With r2SCAN meta-GGA, we obtain for the (112) surface of GaAlP2 (P-4m2) (ending in GaAlP2 over GaAlP2) an outward displacement of the outermost P atoms relative to the slab centre of 0.18 angstrom, an outward displacement of the outermost Ga atoms relative to the slab centre of -0.43 angstrom and an outward displacement of the outermost Al atoms relative to the slab centre of -0.43 angstrom.
With r²SCAN+rVV10, we obtain for the (001) Ba₂Bi₂O₂S₃ surface (#12) (terminated by half a layer of S over Bi) an outward displacement of the outermost S atoms relative to the slab centre of 0.00 angstrom.
With r2SCAN meta-GGA, we obtain for the (101) Th₂N₂Te surface (#139) (terminated by Th over N) an outward displacement of the outermost Th atoms relative to the slab centre of -0.20 angstrom.
With r2SCAN meta-GGA, we obtain for the (331) In₈IrO₈ surface (#225) (terminated by O over half a layer of In, O, 2 O, half a layer of In and Ir) an outward displacement of the outermost O atoms relative to the slab centre of 0.06 angstrom.